DFT results

[transition-state theory on HSE06-D3(BJ)//r²SCAN+rVV10] α-cristobalite SiO2(101) with 4.9 Q3 silanols (single Si-OH) per nm², reaction O-WF5* + BH3 → O-WHF4* + BH2F (ligand swap with a co-reactant; following O-H* + WF6 → O-WF5* + HF; the grafted W is bonded to one O of the surface), surface cell area 1.63 nm² (remark: not checked against measurements; a higher saddle may lie on the way; a lower path may exist; the products lie above the transition state): log₁₀ of the first-order rate constant for reaction from the adsorbed state, in s⁻¹, at 400 °C = 5.4